DFT results

With rev-vdW-DF2, we obtain for Al(CH3CH(CH2)CH3)2Cl adsorbed on Al-terminated D023-ZrAl3(110) (remark: some starts fell apart, so it may be short-lived) a d(Al–Cl) in the adsorbate of 2.42 angstrom.